Simulation summary

We ran SevenNet-l3i5 (machine-learned potential) on ZnGeO3 in No. 155 and found that its volume is 10.2 A^3/atom.

When MoPb2O4 in No. 139 is calculated with DFT (PBEsol), the volume is 14.1 A^3/atom.